InAl4As2Sb3 (space group Cm, no. 8)
functional: r2SCAN
a-axis length: 7.402 Å
unit-cell parameter b: 4.288 Å
c-axis length: 17.70 Å
crystallographic density Dx: 4.404 g/cm³
mean nearest-neighbour distance: 2.567 Å
average distance from In to its 4 nearest neighbors: 2.752 Å